Ca2Mn(AsO4)2·2H2O (P21/c): theory against experiment

Density: lab: 3.67 g/cm³ (brandtite); 3.7 g/cm³ (brandtite, calculated from X-ray cell) | calculated: r2SCAN+U 3.62 g/cm³; r2SCAN+U+rVV10 3.67 g/cm³